## C4MoSiW2 in P3m1, no. 156, neutral C vacancy (next to 1 Mo and 3 Si), 32-atom supercell, referenced to the pure elements
DFT (PBEsol) results
formation energy: 1.6 eV

## Ag2CuMg4 in R-3m, no. 166, neutral Ag vacancy, 28-atom supercell, referenced to the pure elements
AM05 results
remark: doubtful: it includes the strain energy of another functional's geometry
formation energy: 0.8 eV

## AuPtSc in I4mm, no. 107, neutral Au vacancy, 27-atom supercell, referenced to the pure elements
PET-OMat-S (machine-learned potential) results
formation energy: 1.4 eV

## Mo14NbTi in Cmmm, no. 65, neutral Nb antisite on the Mo site (site 1 of 6), 32-atom supercell, referenced to the pure elements
DFT (PBEsol) results
formation energy: -0.3 eV

## MgZn2Te3 in Cmc21, neutral Te vacancy (site 3 of 3), 24-atom cell, from the pure elements
DFT (r2SCAN) results
formation energy: 3.6 eV

## AgGa2LiSe4 in I-4, no. 82, neutral Se antisite on the Ag site, 32-atom supercell, referenced to the pure elements
PET-OMat-S (machine-learned potential) results
formation energy: 1.8 eV

## La3Ni8Y in Cm, no. 8, neutral Ni vacancy (site 1 of 4), 36-atom supercell, referenced to the pure elements
DFT (PBEsol) results
formation energy: 1.9 eV

## SrY3Zn4 in P4/mmm, neutral Sr vacancy, 32-atom cell, from the pure elements
PET-OMAD-S (machine-learned potential) results
formation energy: 1.7 eV

## AlGaNP in P3m1, no. 156, neutral N vacancy, 36-atom supercell, referenced to the pure elements
DFT (PBEsol) results
formation energy: 2.3 eV

## X2-O5Sc2Si, neutral Si self-interstitial, 32-atom supercell, referenced to the pure elements
PET-OMAD-S (machine-learned potential) results
formation energy: 4.9 eV

## Zr2Sn2S7Se in Pm, neutral Zr interstitial, 24-atom cell, from the pure elements
TPSS results
remark: doubtful: it includes the strain energy of another functional's geometry
formation energy: -3.3 eV

## Cu6NiPt in C2/m, no. 12, neutral Ni antisite on the Pt site, 32-atom supercell, referenced to the pure elements
DFT (r2SCAN) results
formation energy: 0.7 eV

## LaO6Y3 in R3, no. 146, neutral Y vacancy (site 3 of 3), 70-atom supercell, referenced to the pure elements
DFT (r2SCAN) results
formation energy: 13.9 eV

## AlCsF4H4O2 in C2/c, no. 15, neutral Al self-interstitial, 24-atom supercell, referenced to the pure elements
MS1 results
remark: doubtful: it includes the strain energy of another functional's geometry
formation energy: 1.6 eV

## GaMg6Sn in P4/mmm, no. 123, neutral Ga antisite on the Mg site (next to 8 Mg and 4 Sn), 32-atom supercell, referenced to the pure elements
hybrid DFT (HSE06) results
remark: doubtful: it includes the strain energy of another functional's geometry
formation energy: 0.2 eV

## Ca2NPdRh in P4/mmm, no. 123, neutral Pd vacancy, 40-atom supercell, referenced to the pure elements
DFT (r2SCAN) results
formation energy: 0.5 eV

## As3GaIn6P4 in Cm, no. 8, neutral Li interstitial, 28-atom supercell, referenced to the pure elements
DFT (PBEsol) results
remark: doubtful: it relaxed to a cell whose proportions differ from the given one's by over 8%
formation energy: -0.1 eV

## InAlB2N4 in Pmm2, neutral Al vacancy, 32-atom cell, from the pure elements
DFT (r2SCAN) results
formation energy: 5.7 eV

## In2Ru in P4/mmm, no. 123, neutral In vacancy, 24-atom supercell, In-rich conditions
PET-OMAD-S (machine-learned potential) results
formation energy: 2.2 eV

## Ru6TaW in P4/mmm, no. 123, neutral Ta vacancy, 32-atom supercell, referenced to the pure elements
DFT (PBEsol) results
formation energy: 4.9 eV

## LaMnGe in P4/nmm, neutral Ge vacancy, 24-atom cell, from the pure elements
PET-OMat-S (machine-learned potential) results
formation energy: 3.1 eV

## Hf5S8Se2, neutral Se antisite on the S site (site 2 of 4) in a sheet, 30-atom supercell, referenced to the pure elements
PET-OMat-S (machine-learned potential) results
formation energy: 0.4 eV

## CGe15 in P1, no. 1, neutral F interstitial, 32-atom supercell, C-rich conditions
hybrid DFT (HSE06) results
remark: doubtful: it includes the strain energy of another functional's geometry
formation energy: -1.2 eV

## Ge2La5Sn in Fmmm, no. 69, neutral La vacancy (14-fold site), 32-atom supercell, referenced to the pure elements
DFT (r2SCAN) results
formation energy: 1.3 eV